DFT results

With HSE12, we obtain for a (101) film of PtIn2 (about 11 Å thick, with Al for the outermost In) (remark: doubtful) a mean density of states in a window of roughly ±0.2 eV centred on E_F of 0.387 states/eV per atom. With r2SCAN, we obtain for a (1 1 0)-oriented surface of HfTiNbPd [P4mm] (t_film = 6.9 Å) a surface energy per unit area of 2.06 J/m². With SevenNet-0 (machine-learned potential), we obtain for a v_V^× center (8-fold site) in V4Mo3Fe [P4/mmm] (32-atom supercell, elemental reference states) a formation energy of 2.45 eV. With HSE06, we obtain for Zn2Al7 [P-31m] a mean density of states in a window of roughly ±0.2 eV centred on E_F of 0.300 states/eV per atom. With r2SCAN, we obtain for TaCo4Al3 [I4/mmm] a mean density of states in a window of roughly ±0.2 eV centred on E_F of 0.271 states/eV per atom, a spin polarization ratio near the Fermi energy of 45.52 % and a maximum spin magnetic moment on a single atom of 0.761 Bohr magnetons. Calculations on a v_Mo^× center in V2Mo [Fd-3m] (supercell of 24 atoms) with rSCAN yield a mean density of states in a window of roughly ±0.4 eV centred on E_F of 1.020 states/eV per atom. With LDA, we obtain for a S_P center (site 3 of 3) in InAl2P3 [Cc] (1/24 substitution) (remark: doubtful: it includes the strain energy of another functional's geometry) a substitution energy E_sub of -0.12 eV. With HSE06, we obtain for PdCoNiSn4 [P1] a cell volume per atom of 18.4 A^3/atom. Calculations on the (010) surface of TbTaO4 [C2/c] (10.9 Å film) with HSE06 yield a net magnetic moment μ of 1.00 μB per atom. Calculations on an Al_Sr^× center in SrAl [Cmcm] (supercell of 32 atoms) with optB88-vdW yield a mean density of states in a window of roughly ±0.4 eV centred on E_F of 0.654 states/eV per atom. Calculations on a (1 0 1)-oriented surface of α-tellurium(IV) oxide (t_film = 4.1 Å) with TM yield an electron affinity χ of 3.62 eV. With r2SCAN, we obtain for Y2GeO5 (yttrium oxyorthogermanate) [C2/c] an enthalpy of formation of -3.19 eV/atom. With MACE-MPA-0 (machine-learned potential), we obtain for Na3LiTi4Ir4Sn4 [P-43m] a bulk modulus K of 133 GPa. With HSE06, we obtain for MgCdTaPd9 [I4/mmm] (remark: doubtful: it includes the strain energy of another functional's geometry) an energy of mixing ΔE_mix (reference states: Mg2TaPd9 and Cd2TaPd9, both in space group P4/mmm) of 1.401 meV/atom. With HSE06, we obtain for a (0 1 0)-oriented surface of Li2TlCl3 [Immm] (t_film = 10.2 Å) a calculated E_g of 5.00 eV. Calculations on a V_Y^× center (site 1 of 2) in LaY4Se5 [R-3m] (supercell of 30 atoms) with r2SCAN yield an average outward displacement of the defect's nearest neighbors of -0.008 angstrom and a largest displacement of a host atom of 0.049 angstrom. With HSE06, we obtain for a Br_Se center (4-fold site) in LaMo6Se8 [R-3] (1/16 substitution) a substitution energy E_sub of 0.07 eV. Calculations on a V_La^× center (next to 4 La and 12 Pd) in La3Pd8Cu [Cm] (36-atom supercell, elemental reference states) with PBEsol yield a formation energy of 2.77 eV. Calculations on TiCo2Cu [P4/mmm] with PBEsol yield a mean density of states in a window of roughly ±0.4 eV centred on E_F of 0.777 states/eV per atom, a spin polarization ratio near the Fermi energy of -51.73 % and a maximum spin magnetic moment on a single atom of 0.477 Bohr magnetons. With HSE06, we obtain for Mg2Sc3Ag [P4/mmm] a bulk modulus K of 60 GPa. Calculations on a Co_Al center in chalcopyrite silver aluminium diselenide [I-42d] (x_Co = 10%) with r2SCAN yield a M_tot per cell of 3.998 Bohr magnetons and a maximum spin magnetic moment on a single atom of 2.513 Bohr magnetons. With HSE06, we obtain for the (010) surface of Al2BAs3 [Imm2] (5.7 Å film) a ⟨d_NN⟩ of 2.243 angstrom, a vertical distance between the film's topmost and bottommost nuclei of 3.895 angstrom and a shortest interatomic distance of 2.154 angstrom. Calculations on Cd3Zn2Te3Se2 [Cm] with PBEsol yield an enthalpy of formation of -0.45 eV/atom. With r2SCAN, we obtain for a Co_V^× center in VMnFeCo [F-43m] (32-atom supercell, elemental reference states) (remark: doubtful) a formation energy of -0.16 eV. Calculations on ScAg3As2O8 [C2/m] with rSCAN (remark: doubtful: it includes the strain energy of another functional's geometry) yield an enthalpy of formation of -1.45 eV/atom. Calculations on a (0 1 0)-oriented surface of BaPbHgO2Br2 [Cm] (t_film = 8.2 Å) with r2SCAN+rVV10 yield an IP of 5.43 eV. Calculations on HfMnIr2 [Fm-3m] with PET-OMat-S (machine-learned potential) yield a cell volume per atom of 16.0 A^3/atom. With BEEF-vdW, we obtain for Nb6WPd [I4/mmm] a mean density of states in a window of roughly ±0.4 eV centred on E_F of 0.882 states/eV per atom. With HSE12, we obtain for InAl2Sb3 [C2] a calculated E_g (direct) of 1.788 eV. Calculations on a (11-20)-oriented surface of Sc2AuGa3 [P3m1] (t_film = 10.8 Å) with HSE06 yield a vacuum work function of 4.29 eV. Calculations on Ca2NiCu [R3m] with HSE06 (remark: doubtful: it includes the strain energy of another functional's geometry) yield an enthalpy of formation of -0.07 eV/atom. With vdW-DF-cx, we obtain for TiNb3C2P2 [P3m1] a mean density of states in a window of roughly ±0.2 eV centred on E_F of 0.276 states/eV per atom.